First-principles data

PBE0-D3(BJ)//ωB97X-D3(BJ) predicts that dissociative electron attachment to gas-phase GaH3(THF) yielding GaH3⁻ and tetrahydrofuran (thf: tetrahydrofuran) (remark: not checked against measurements) has a thermodynamic energy threshold E_thr at 0 K of 0.32 eV.
ωB97M-V//ωB97X-D3(BJ) gives the unimolecular decomposition of the free Si(O)H(OH) cation to H + SiO(OH)⁺ (remark: not checked against measurements) a dissociation energy (T = 0 K) of 2.40 eV.
PBE0-D3(BJ)/SMD//B3LYP-D4 gives Si–N bond cleavage by aqueous H2PO4⁻ in the silicon nitride cluster model Si(NH2)3-NH2 (3 further explicit waters, etchant at 1 mol/L, a second alternative to the lowest path found, associative path) (remark: this method missed its lab check; ωB97M-V's Si-N barriers are far below those from measured etch rates) a Δ‡G at 25 °C (greatest increase from the reactants or any preceding local minimum) of 32.7 kJ/mol.
optB88-vdW//rev-vdW-DF2 predicts that the reaction IrCl(CO)3(g) + 1/2 [AlI3]2(g) → Ir(s) + AlClI2(g) + 3 CO(g) + 1/2 I2(g) (remark: this method missed its lab check, putting depositions too far uphill) has a reaction energy (electronic) of 2.37 eV, a reaction free energy at 200 °C with each gas at 1 bar of 0.16 eV, a reaction free energy at 300 °C with each gas at 1 bar of -0.26 eV and a reaction free energy at 400 °C with each gas at 1 bar of -0.68 eV.
rev-vdW-DF2 gives Ni(Me-amd)2 adsorbed on Al/Ni-terminated NiAl(110) precovered with 4.9 CN per nm² (1.64 nm² cell, Me-amd: N,N'-dimethylacetamidinate) a shortest bond from adsorbate Ni to surface Ni of 2.39 Å, a nearest-neighbour N_ads–Al_surf distance of 1.95 Å, a nearest-neighbour C_ads–Ni_surf distance of 2.03 Å, a maximum Ni–N bond distance in the adsorbate of 1.95 Å, a maximum C–N bond distance in the adsorbate of 1.52 Å and a r_max(C–C), adsorbate-internal bonds of 1.52 Å.
r²SCAN+rVV10 gives the 180° domain wall on (21-30) in wurtzite Al0.583Sc0.417N (an IDB* with a kink every 2½ cells, whose step moves those kinks, one random arrangement of 216 sites) an average length of the bonds formed by Al within a ferroelectric domain of 1.917 Å, an average length of the bonds formed by Sc within a ferroelectric domain of 2.088 Å, an average bond length of Al at the domain wall of 1.919 Å and an average bond length of Sc at the domain wall of 2.079 Å.
HSE06 (partly with r²SCAN force constants) + T-matrix and Boltzmann transport gives the point defect Al_In in ZnInGaO4 [R3m] (ordered model, neutral, averaged over directions) (remark: the same calculation in r2SCAN missed its lab check; the real, disordered material conducts heat much less well) a κL at 300 K with 1 × 10¹⁷ defects/cm³ of 25.4 W m-1 K-1, a phononic thermal conductivity at 300 K with 1 × 10¹⁸ defects per cubic centimeter of 25.4 W m-1 K-1, a lattice thermal conductivity at 300 K for a defect concentration of 1 × 10¹⁹ cm⁻³ of 25.2 W m-1 K-1, a lattice thermal conductivity (LTC) with 1 × 10^20 defects/cm^3 at T = 300 K of 23.5 W m-1 K-1 and a κ_lat(300 K) at a defect concentration of 1×10²¹ cm⁻³ of 16.4 W m-1 K-1.
TASK on r²SCAN geometries predicts that P63mc ZnO containing 2.6×10²¹ cm⁻³ of Mg_Zn substitutional defects (6.25% of Zn sites) (periodic array of neutral dopants, at the undoped r2SCAN lattice, no spin-orbit coupling) (remark: not checked against measurements) has an electron–dopant scattering potential (rms matrix element × cell volume) for states 0.60 Å⁻¹ apart and 1.05 eV from the band edge of 32 eV Å³.
r²SCAN+rVV10 gives an O atom (bonded to 3 Ti of the surface) of reacted OH (split into O (on Ti) and H2O (with OH from the slab, with no bond to the surface)) on (111)-oriented TiN with O on every N site of the next growth layer and H attached to one of every three such O atoms (coverage 1.08 per nm²) (remark: an idealized termination; other products may be lower) a shortest O(adsorbate)–Ti(surface) bond length of 1.96 Å, a distance from O to the farthest surface Ti atom bonded to it of 1.97 Å and a height above the topmost non-hydrogen atom of the adsorbate-free surface of -0.1 Å.
transition-state theory on r²SCAN+rVV10 predicts that the reaction Ru(PhEt)(Et-chd) → Ru(PhEt)* + Et-chd* (Ru(PhEt)(Et-chd) = (1-ethyl-1,4-cyclohexadiene)(ethylbenzene)ruthenium) at a full inhibitor layer of pyridine (bound by pyridine → pyridine*; 2.5 per nm²), less one molecule per cell, on Ru(0001) (clean surface) (1.57 nm² cell, gas at 10 Pa) (remark: not checked against measurements; a by-product's leaving isn't counted; from a constrained structure, not a true saddle; the top may be a constrained point on the way into the layer; with estimated vibrations) has a log10(net TOF / s⁻¹) at 150 °C, without competing reactions of 4.1, a log10(net TOF / s⁻¹) at 250 °C, without competing reactions of 4.1 and a log10(net TOF / s⁻¹) at 350 °C, without competing reactions of 4.1.
HSE06 gives the H_i–V_O pair in wurtzite ZnO [P63mc] (net spin 0 μB at charge +3 and 1 μB at charge +2, in a metastable form at charge +3) (remark: one charge is never the lowest (negative U); the pair isn't bound at some charges; such values missed their lab check) a lattice relaxation energy in charge state +3, starting from the relaxed structure of charge state +2 of 1.23 eV.
RPBE gives the asymmetric 27.8° grain boundary (2 -8 7)/(-10 4 1) (Σ13) in L12 Al3Sc (remark: not checked against measurements) a GBE of 0.88 J/m2.
HSE06 + Boltzmann transport with a constant mean free path gives NbIr [Pmma] (r2SCAN structure, axes b < c < a) (remark: the same calculation in r2SCAN missed its lab check) an apparent carrier conc. n_Hall at 295 K (from magnitude of avg. RH) of 8.10 ×10²² cm⁻³ and a μH/λ at 295 K (mean free path λ in nm) of 0.896 cm² V⁻¹ s⁻¹.
LAK on r²SCAN geometries gives an O atom (neighbours Ga at 1.84 Å (which has 4 O), Ga at 1.89 Å (3 O), Zn at 2.02 Å (4 O); 2.66 Å from the defect) at an O vacancy (charge +1; the missing O was bonded to 1 In and 2 Ga; nearest metals Ga at 1.6 Å, Ga at 2.8 Å, In at 2.8 Å, In at 2.9 Å and Zn at 3.2 Å) in amorphous oxide with a metal composition of In:Ga:Zn = 1:2:1 (remark: a learned potential made the glass; this form is never the stable one in HSE06) a site-projected s spin magnetisation (PAW sphere) of 0.008 electrons and a p-orbital spin population in the atom's PAW sphere of 0.063 electrons.
PBE0-D3(BJ)//ωB97X-D3(BJ) predicts that gaseous MoHI3 (remark: the singlet is spin-contaminated, so the true gap may be twice this) has a spin-state splitting (singlet minus triplet) of 36.9 kJ/mol.
r²SCAN-D4/SMD//B3LYP-D4 with no outer waters gives the aqueous equilibrium [Sn(H2O)5]²⁺ + C3H2O4²⁻ ⇌ [Sn(C3H2O4)(H2O)2] + 3 H2O (ligand, in any protonation state: malonate) (remark: the same calculation in ωB97M-V/SMD missed its lab check; the method's mean absolute error on like measurements is 8.8 log units) a common logarithm of the equilibrium binding constant at 25 °C of 20.0.
PBEsol ΔSCF on r²SCAN+rVV10 geometries gives a Si atom (in C6H15O3Si; bonded to 3 O, and to O of the surface) of reacted Si(OEt)4 (split into C6H15O3Si (on Mo and O) and C2H5O (on Mo)) on Mo(110)-(2×1) with 0.5 ML of O in threefold hollow sites (coverage 0.89 per nm²) (remark: not checked against measurements; other products may be lower) a core-level Si 2p3/2 binding-energy shift (relative to Si bonded to 4 O in gaseous Si(OEt)4, after adding the adsorbate-free surface's work function) of 0.17 eV.
PBEsol gives Cl substituting for Sc at the coincidence interface of Al3Sc(111) with Ti(0001) (one solute atom per 0.87 nm², matched at 1:4 surface cells, rotated by 0°, Ti strained by -1.6% and -1.6%) (remark: the same calculation in r2SCAN missed its lab check; an idealized interface, with no sites tried inside the Ti; the conductor would break within itself first) a Rice-Wang ΔW_sep per solute, solute retained on the cleaved Ti surface (< 0 embrittling) of -1.23 eV.
LAK gives La3TlC [Pm-3m] (r2SCAN structure) a mean Fermi velocity vF of 3.15 ×10⁵ m/s.
r²SCAN+rVV10 gives a single Co adatom on bare NiSi(010), in the setting Pnma, whose b is the shortest axis (remark: this method missed its lab check on barriers; functionals disagree on its spin; the thin slab distorts; the surface is metastable, as it has a lower form) an adatom migration barrier for hopping in the most favorable direction of 1.202 eV and an activation energy for adatom hopping in the second easiest direction of 1.983 eV.
HSE06-D3(BJ)//r²SCAN+rVV10 with a ωB97M-V cluster correction gives the reaction AsH3(g) + Cl* → AsH2* + HCl(g) (exchange with a surface group; the two bonds swap partners) at a surface Ge atom on Cl/Ge(111) (1.25 nm² cell) (remark: not checked against measurements) a ΔE‡ (from the adsorbed state) of 1.68 eV, a transition-state energy relative to the separated reactants of 1.53 eV, an activation energy of the reverse reaction starting from the adsorbed products of 1.85 eV and an overall energy barrier including desorption (largest rise from any state to a later one) of 1.68 eV.
RPBE//r²SCAN+rVV10 gives the reaction SiH4(g) → SiH3* + H* (dissociative adsorption; SiH3 goes to the Sn atom and H to the Ge atom) at neighbouring atoms of two dimers in one row (bare Ge and bare Sn) on unpassivated, adsorbate-free Ge(001) surface, 2×1 (2.56 nm² cell) (remark: r2SCAN+rVV10 missed its lab check on barriers) a ΔE‡ (from the adsorbed state) of 0.60 eV, a transition-state energy relative to the separated reactants of 0.84 eV, a barrier for the reverse reaction of 1.17 eV and an overall energy barrier (largest rise from any state to a later one) of 0.84 eV.
ωB97M-V//PBE0-D3(BJ) predicts that the gas-phase reaction TeH(OH) → TeH + OH (remark: not checked against measurements; spin-orbit coupling is treated only roughly) has an enthalpy of bond dissociation at 298 K of 245.5 kJ/mol, a reaction Gibbs free energy at 298 K and 1 bar of 208 kJ/mol, a reaction Gibbs free energy at 500 K and 1 bar of 183 kJ/mol and a reaction Gibbs free energy at 700 K and 1 bar of 158 kJ/mol.
PBEsol ΔSCF on r²SCAN geometries predicts that the mean line of the regular Zr atoms 3 to 5.5 Å from the metal in the monoclinic ZrO2(010) in a stack of MIM structure with a monoclinic ZrO2(010) dielectric, TiN(001) electrodes and 5.5 × 10¹⁴ cm⁻² of excess O (remark: one small model of the interface; the oxide's binding energies are probably too high) has a Zr 3d BE shift vs. ZrF4(g) (solid from EF, gas from E_vac) of -8.98 eV.